Compound, Space group, Method, Reflectivity at 450 nm [%], Reflectivity at 550 nm [%], Reflectivity at 633 nm [%], Reflectivity at 650 nm [%]
V5Al3, I4/mmm, DFT (r2SCAN), 56, 54, 55, 55
monoclinic Sr₂Pd₃Sn₂, "C2/m, no. 12", DFT (r2SCAN), 41, 47, 52, 53
rhombohedral Sc₂Pd₄GaSn, "R3̄m, no. 166", DFT (r2SCAN), 35, 35, 57, 61
hexagonal Zr₅Pb₃Se, "P6₃/mcm, no. 193", DFT (r2SCAN), 46, 44, 48, 48
orthorhombic PtBi₂Te, "Pnma, no. 62", r²SCAN+rVV10, 59, 63, 64, 64
tetragonal Y₅Ag₄Al, "P4/mmm, no. 123", DFT (r2SCAN), 40, 49, 54, 53
orthorhombic Zr₄Ga₃Ge, "Pmm2, no. 25", DFT (r2SCAN), 43, 46, 47, 48
monoclinic Ba₃Cu₂Ga₂, "C2/m, no. 12", DFT (r2SCAN), 44, 53, 56, 56
CaPd2As2, P4/nmm, DFT (r2SCAN), 28, 58, 66, 67
hexagonal YCuP, "P6̄m2, no. 187", DFT (r2SCAN), 44, 51, 48, 47
cubic Nb₆MoPt, "Pm3̄, no. 200", DFT (r2SCAN), 62, 67, 69, 69
tetragonal UAsTe, "P4/nmm, no. 129", r²SCAN+rVV10, 36, 34, 35, 36
orthorhombic Ti₂Co₃Pt₃, "Pmmm, no. 47", DFT (r2SCAN), 65, 66, 66, 66
La3MgPd12, P4/mmm, DFT (r2SCAN), 49, 48, 45, 45
tetragonal NbVGa₂, "P4/mmm, no. 123", DFT (r2SCAN), 44, 51, 61, 62
Ta2Nb3Mo2, C2/m, DFT (r2SCAN), 56, 56, 58, 59
orthorhombic MgPtTe₂, "Immm, no. 71", r²SCAN+rVV10, 41, 46, 46, 45
orthorhombic Sr₂Ag₄Zn₃, "Fmmm, no. 69", DFT (r2SCAN), 66, 71, 77, 77
tetragonal HfTaN, "P4/nmm, no. 129", DFT (r2SCAN), 35, 53, 58, 59
monoclinic Ca₂Ni₃Si₂, "C2/m, no. 12", DFT (r2SCAN), 42, 47, 50, 50
Hf6C3O2N, C2/m, DFT (r2SCAN), 39, 69, 71, 72
ScNi, Pm-3m, DFT (r2SCAN), 35, 31, 39, 42
tetragonal LaCu₄AsP₂, "P4/nmm, no. 129", DFT (r2SCAN), 52, 51, 49, 49
Sr3Ru4Ga4, I-43m, DFT (r2SCAN), 38, 51, 61, 62
BaIrGa, P63/mmc, DFT (r2SCAN), 53, 57, 56, 53
cubic GdN, "Fm3̄m, no. 225", DFT (r2SCAN), 25, 27, 28, 28
orthorhombic Mg₂VRh₃, "Cmmm, no. 65", DFT (r2SCAN), 63, 57, 57, 57
tetragonal La₂Cu₄Zn₃Al, "P4̄m2, no. 115", DFT (r2SCAN), 59, 62, 70, 70
monoclinic Ag₈SeS₂, "C2/m, no. 12", DFT (r2SCAN), 33, 36, 38, 38
tetragonal CaRh₂GaSn, "P4/nmm, no. 129", DFT (r2SCAN), 52, 57, 58, 58
rhombohedral Ag₅Zn, "R3̄c, no. 167", DFT (r2SCAN), 83, 91, 92, 92
body-centered cubic V, -, DFT (r2SCAN), 50, 53, 49, 49